Computed values

Formula & Space group & System & Theory & Remark & Result \\
\hline
zinc blende AsB & - & Ni at an interstitial site, electrically neutral & r2SCAN meta-GGA & - & distance from Ni to B (the 4 nearest B) 2.12 Å; distance from Ni to As (the 6 nearest As) 2.46 Å \\
gaseous IrCl(CO) & - & name: carbonylchloroiridium & PBE0-D3(BJ)//ωB97X-D3(BJ) & not checked against measurements & vertical ionization energy 9.69 eV; adiabatic ionization energy 9.22 eV; vertical electron affinity 3.00 eV; adiabatic electron affinity 3.15 eV; anion vertical detachment energy 3.27 eV \\
zinc blende CdS & F$\bar{4}$3m & S-site N & DD-RSH-CAM & this method missed its lab check on levels & emission width at 300 K (electron capture at charge 0) 0.47 eV \\
gaseous Zn(CH2Ph)Cl & - & name: (benzyl)chlorozinc & PBE0-D3(BJ)//ωB97X-D3(BJ) & not checked against measurements & adiabatic ionization energy 8.08 eV; adiabatic electron affinity 0.59 eV; anion vertical detachment energy 1.61 eV \\
a-InGaZnO (In:Ga:Zn = 1:3:2) & - & Zn atom (bonded to 4 O; 3.48 Å from the defect) (the higher in coupling of 2 such) at an O vacancy (charge 0; the missing O was bonded to 3 Ga; nearest metals Ga at 1.4 Å, Ga at 1.7 Å, Ga at 1.9 Å, Zn at 3.5 Å and Zn at 3.5 Å) & LAK on r2SCAN geometries & such values missed their lab check; a learned potential made the glass & quadrupole coupling C_Q of ⁶⁷Zn 17.5 MHz \\
MoO adsorbed on the Mo(110) surface precovered with 10.7 × 10^14 O atoms/cm² & - & lateral cell area: 1.12 nm² & rev-vdW-DF2 & this method missed its lab check on clean surfaces; the layer rearranges into a higher form than its reference, and a lower one may exist; an adsorbed state may be short-lived; the layer has a lower arrangement that the search missed & formation energy (against Mo(s), H2O(g) and H2(g)) 0.73 eV; change in adsorption energy from the clean surface (positive if weaker) 0.97 eV \\
AlNi & Pm$\bar{3}$m & free-standing (111) nanofilm (thickness 0.74 nm), conduction along [1$\bar{2}$1] at 300 K, 9 layers of atoms, each face ending in aluminum & RPBE on rescaled r2SCAN geometries & not checked against measurements & ballistic conductance per width (Fermi level shifted by -0.2 eV) 9.32 G₀/nm; ballistic conductance per width (Fermi level shifted by -0.1 eV) 9.24 G₀/nm; ballistic conductance per width (Fermi level shifted by +0.1 eV) 9.42 G₀/nm; ballistic conductance per width (Fermi level shifted by +0.2 eV) 8.75 G₀/nm \\
clean (100) surface of TiN & - & N atom (bonded to 2 H and C, and to Ti of the surface) of intact adsorbed aniline, coverage 0.86 × 10¹⁴ cm⁻² & r2SCAN on r2SCAN+rVV10 geometries & - & Bader charge of N (ground state) -1.29 e; Bader charge of N (with the core hole, counting its charge) -1.34 e; adsorbate's gain of Bader electrons with the core hole (which overstates the charge transfer) 0.78 \\
sinoite (N$_2$OSi$_2$) & - & Si-site Fe, charge -1, spin 5/2, about C1 symmetry, nucleus: N with 2 Si at 1.67 to 1.68 Å and 1 Fe at 1.90 Å, 1.9 Å from the atom with the most spin & HSE06 hybrid DFT & - & isotropic ¹⁴N hyperfine coupling a 5.17 MHz; axial ¹⁴N hyperfine coupling b (A∥ = a + 2b) 0.81 MHz; quadrupole coupling eQVzz/h of ¹⁴N -1.32 MHz; field-gradient asymmetry η 0.72; net spin on the atom (in its Voronoi cell) 0.156 electrons; net s spin on the atom (in its PAW sphere) 0.010 electrons \\
rearranged bare (0001) surface of β-Si$_3$N$_4$ after fluorine replaces 5.3 nitrogen atoms per square nanometer in a ratio of 3 F to one N & - & reaction N(surface) + 3 HF(g) → 3 F(surface) + NH3(g), A = 1.50 nm² per surface cell & r2SCAN+rVV10 & not checked against measurements; a rebuilt layer, which a real surface needn't reach; its edge-sharing tetrahedra may be unusually reactive & mean reaction energy (from zero up to this coverage) -5.87 eV; mean reaction energy (from 4.0 per nm² up to this coverage) -3.11 eV \\
single Cu adatom at a close-packed step of W(110) & - & - & DFT (PBEsol) & - & energy at the step's foot relative to the terrace -0.504 eV \\
an isolated pair of neutral Cl and As atoms & - & lowest electronic state found, relative to the separate atoms & scalar-relativistic LDA & not checked against measurements & interaction energy (0.5 Å apart) 1097.8 eV; interaction energy (0.6 Å apart) 599.1 eV; interaction energy (0.7 Å apart) 349.8 eV; interaction energy (0.8 Å apart) 218.7 eV; interaction energy (0.9 Å apart) 142.4 eV; interaction energy (1 Å apart) 93.63 eV \\
bare GaAs(110) & - & recoil ejection of As from the surface, kick 25° from the outward normal at a random open azimuth to the As atom, which has 3 As-Ga bonds to the surface and is outermost, 1.35 nm² cell at 0 K & PBEsol on r2SCAN geometries & not checked against measurements & frozen-atom removal energy (to take neutral As far away with every atom frozen) 5.91 eV \\
alpha-Al$_2$O$_3$ & R$\bar{3}$c & Al self-interstitial, charge -2, spin 1/2, about C3 symmetry, nucleus: Al with 3 O at 1.89 Å, part of the defect and with the most spin & r2SCAN on HSE06 geometries & the state is in doubt & quadrupole coupling eQVzz/h of ²⁷Al -31.3 MHz; net spin on the atom (in its Voronoi cell) 0.328 electrons \\
gas-phase dissociation ZnCl2(SMe2)⁻ → ZnCl2⁻ + Me2S & - & - & ωB97M-V//ωB97X-D3(BJ) & not checked against measurements & dissociation energy at 0 K 0.29 eV \\
Ru_2 cluster adsorbed on Cu(100) & - & most stable flat-lying geometry & r2SCAN+rVV10 & - & shortest Ru-Ru distance within the cluster 2.34 Å; shortest distance to a surface Cu atom 2.50 Å; net Bader charge on the cluster -0.08 e; net Hirshfeld spin moment on the cluster 4.2 μB; adhesion energy against the free cluster frozen in this shape (positive if bound) 6.31 eV \\
dissociative electron ionisation of isolated WCl$_5$(OH) (products: WCl$_5$, OH⁺, 2 e⁻) & - & - & PBE0-D3(BJ)//ωB97X-D3(BJ) & not checked against measurements & thermochemical threshold energy at 0 K 15.79 eV \\
gaseous c-C4F8 & - & name: octafluorocyclobutane & ωB97M-V//ωB97X-D3(BJ) & not checked against measurements & anion vertical detachment energy 1.84 eV \\
amorphous SiO2 with 4.1 OH per nm² & - & reaction O-H* + HfCpCl3 → O-Hf(C5H5)Cl2* + HCl (HfCpCl3 = trichloro(cyclopentadienyl)hafnium) at a full inhibitor layer of bis(dimethylamino)dimethylsilane (bound by SiMe2(NMe2)2 + H* → SiC4H12N* + C2H7N; 2.1 per nm²), less one molecule per cell,, 1.45 nm² cell & HSE06-D3(BJ)//r2SCAN+rVV10 & not checked against measurements; one patch of a glass that a learned potential made; the reference layer relaxed to a lower form; the slab has a lower form & transition-state energy (relative to the separated reactants) -0.16 eV; activation barrier (from the adsorbed state) 0.69 eV; shift of the transition-state energy by the inhibitor (inhibited less uninhibited surface, each at its best site) 0.34 eV; reaction energy (from the separated reactants to the adsorbed products) -0.59 eV; reaction energy (from the separated reactants to the separated products) -0.26 eV \\
amorphous In-Ga-Zn oxide (In:Ga:Zn = 3:1:2) & - & O atom (bonded to 4 In; 2.68 Å from the defect) at an O vacancy (charge 0; the missing O was bonded to 4 In; nearest metals In at 1.7 Å, In at 2.1 Å, In at 2.2 Å, In at 2.4 Å and Ga at 3.4 Å) & r2SCAN meta-GGA & not checked against measurements; a learned potential made the glass; includes a lasting rearrangement of the glass; with the core hole its sign may differ & initial-state O 1s binding-energy shift (relative to its element's mean in the defect-free film) 0.38 eV; initial-state O 1s binding-energy shift (relative to the same atom without the defect) -0.20 eV \\
BHCl(ads) → BH(ads) + Cl(ads) on the Ir(111) surface & - & - & rev-vdW-DF2 & not checked against measurements & reaction energy (each species adsorbed separately) -0.61 eV \\
gas-phase reaction Ru(C2H5)Cp(CO)2 + SiH(OSiH3)3 → Ru(Si(OSiH3)3)Cp(CO)2 + C2H6 & - & second reactant: a molecular model of a hydride; surface modeled: silica & transition-state theory with Eckart tunneling on PBE0-D3(BJ)//ωB97X-D3(BJ) & not checked against measurements; part of the path wasn't followed, so the barrier may be higher; a far lower saddle may exist & log10 of the rate constant in cm³ molecule⁻¹ s⁻¹ (100 °C, high-pressure limit) -30.2; log10 of the rate constant in cm³ molecule⁻¹ s⁻¹ (200 °C, high-pressure limit) -27.2; log10 of the rate constant in cm³ molecule⁻¹ s⁻¹ (300 °C, high-pressure limit) -25.2; log10 of the rate constant in cm³ molecule⁻¹ s⁻¹ (400 °C, high-pressure limit) -23.7 \\
low-density non-crystalline InGaZnO$_4$ (mass density 5.53 g/cm³) & - & O atom (bonded to 1 In, 1 Ga and 1 Zn at 1.85 to 2.04 Å), non-defective cell, melt-quench realization 5 & r2SCAN with semicore states & such values missed their lab check; a learned potential made the glass; the sign means little, as η is near 1 & quadrupole coupling C_Q of ¹⁷O 4.50 MHz \\
CH$_3$O on CO-precovered Rh(111) (9.9 CO/nm²) & - & lateral cell area: 1.01 nm² & rev-vdW-DF2 & - & shortest bond from adsorbate O to surface Rh 2.11 Å; longest C-H bond length within the adsorbate 1.10 Å; C-O bond length within the adsorbate 1.44 Å \\